formula, case, functional, remark, result
fully H-covered Si(111) (one terminal H per top Si), "C atom (in C9H24HfN3; bonded to 2 H, N and C; one of 3 alike) of the adsorbed product of the step Si-H* + Hf(NEtMe)4 → Si-Hf(NEtMe)3* + HNEtMe, θ = 0.87 nm⁻²", PBEsol ΔSCF on r2SCAN+rVV10 geometries, "its lab check passed, but had no case like this; the product may have lower forms", "C 1s BE (vs. E_vac of the adsorbate-free surface, one-point calibration to experiment) 290.89 eV"
"dried amorphous SiO2, with strained, exposed Si and 1.4 free OH per nm²", "C atom (in C5H7O2; bonded to H and 2 C) of reacted acetylacetone (enol) (split into C5H7O2 (on Si) and H (on O)), coverage 0.69 per nm²", PBEsol ΔSCF on r2SCAN+rVV10 geometries, "its lab check passed, but had no case like this; one small patch, and a learned potential made the glass; the surface is metastable, as it has a lower form; other products may be lower", "C 1s BE (vs. E_vac of the adsorbate-free surface, one-point calibration to experiment) 290.97 eV"
gaseous (cyclopentadienyl)tris(dimethylamido)titanium (TiCp(NMe2)3), "C atom (bonded to 3 H and N; one of 6 alike), isolated molecule", PBEsol ΔSCF on r2SCAN+rVV10 geometries, -, "EB(C 1s) (E_vac = 0, calibrated to one experimental line) 290.66 eV; carbon 1s core-electron binding energy shift (ΔCEBE) from C bonded to 4 H in gaseous CH4 -0.18 eV"
hydroxylated m-HfO2(-111) with terminal and bridging OH coverages of 2.3 and 2.3 nm⁻², "C atom (in C6H15O3Si; bonded to 3 H and C; one of 3 alike) of the adsorbed product of the step O-H* + Si(OEt)4 → O-Si(OEt)3* + EtOH, θ = 0.76 nm⁻²", HSE06 ΔSCF on r2SCAN+rVV10 geometries, "its lab check passed, but had no case like this; the product may have lower forms", "C 1s BE (vs. E_vac of the adsorbate-free surface, one-point calibration to experiment) 289.72 eV"
"bare, unpassivated (100) TiN", "C atom (in C3H5O2; bonded to 3 H and C) of reacted EtCOOH (split into C3H5O2 (on Ti) and H (on Ti)), θ = 0.86 nm⁻²", r2SCAN ΔSCF on r2SCAN+rVV10 geometries, "its lab check passed, but had no case like this; other products may be lower; the hole is probably overscreened in this small cell; a charge-transfer final state, so the main line may lie higher", "C 1s binding energy (referenced to the Fermi level, calibrated to one measured line) 286.26 eV"
bare (0001)-oriented cobalt surface, "C atom (bonded to H and 2 C, and to Co of the surface; C-C 1.43 to 1.44 Å, C-surface Co 2.39 Å) of intact adsorbed aniline, θ = 1.19 nm⁻²", r2SCAN ΔSCF on r2SCAN+rVV10 geometries, "its lab check passed, but had no case like this", "C 1s binding energy (referenced to the Fermi level, calibrated to one measured line) 284.76 eV"
"bare cubic TaN(100), distorted", "C atom (in C4F2; bonded to F and 2 C) of reacted hexafluorobutadiene (split into C4F2 (on N and Ta) and 4 × F (on Ta)), coverage 0.65 per nm²", RPBE ΔSCF on r2SCAN+rVV10 geometries, "its lab check passed, but had no case like this; the thin slab distorts; the surface is metastable, as it has a lower form; the slab is probably too thin, so it may be 0.4 eV off; other products may be lower", "C 1s binding energy (referenced to the Fermi level, calibrated to one measured line) 285.99 eV"
bare a-InGaZnO4 surface, "C atom (bonded to 3 H and C; 0.9 Å above the adsorbate-free surface's top heavy atom) of intact adsorbed Si(OEt)4, θ = 0.86 nm⁻²", r2SCAN ΔSCF on r2SCAN+rVV10 geometries, "its lab check passed, but had no case like this; one small patch, and a learned potential made the glass; at best metastable, as a reacted form is lower", "C 1s BE (vs. E_vac of the adsorbate-free surface, one-point calibration to experiment) 290.79 eV"
gaseous trimethyl(methylcyclopentadienyl)platinum (Pt(MeCp)Me3), "C atom (bonded to H, 2 C and Pt; C-C 1.43 Å, C-Pt 2.33 Å; one of 2 alike), one molecule in free space", HSE06 ΔSCF on r2SCAN+rVV10 geometries, "its lab check passed, but lacked some of these elements", "EB(C 1s) (E_vac = 0, calibrated to one experimental line) 290.06 eV; carbon 1s core-electron binding energy shift (ΔCEBE) from C bonded to 4 H in gaseous CH4 -0.78 eV"
clean β-Ga2O3(010) surface, "C atom (in C5HF6O2; bonded to H and 2 C, and to Ga of the surface) of reacted hexafluoroacetylacetone (enol) (split into C5HF6O2 (on Ga and O) and H (on O)), θ = 0.73 nm⁻²", r2SCAN ΔSCF on r2SCAN+rVV10 geometries, "its lab check passed, but had no case like this; the surface is metastable, as it has a lower form; other products may be lower", "C 1s BE (vs. E_vac of the adsorbate-free surface, one-point calibration to experiment) 290.44 eV"
bare (110)-oriented tungsten surface, "C atom (bonded to 2 H and 2 C) of intact adsorbed EtCOOH, θ = 0.88 nm⁻²", RPBE ΔSCF on r2SCAN+rVV10 geometries, "its lab check passed, but had no case like this", "C 1s binding energy (referenced to the Fermi level, calibrated to one measured line) 285.04 eV"
hydroxylated (001) surface of anatase TiO2 with 4.7 terminal OH groups per nm², "C atom (in C3H9Si; bonded to 3 H and Si; one of 3 alike) of the adsorbed product of the step O-H* + SiMe3(NMe2) → O-SiMe3* + HNMe2, θ = 0.78 nm⁻²", r2SCAN ΔSCF on r2SCAN+rVV10 geometries, "its lab check passed, but had no case like this; the real surface's full reconstruction is left out; the product may have lower forms", "C 1s BE (vs. E_vac of the adsorbate-free surface, one-point calibration to experiment) 289.18 eV"